Simulation summary

crystal, space group, theory, calculated Eg [eV]
tetragonal PuCuAsF, P4/nmm, HSE06 hybrid DFT, 0.0
monoclinic GdAtCl2, C2/m, HSE06 hybrid DFT, 3.8
hexagonal K2OsO3, P6_3/m, HSE06 hybrid DFT, 3.2
rhombohedral Ti2Co3Zn2, R-3m, r2SCAN meta-GGA, 0.0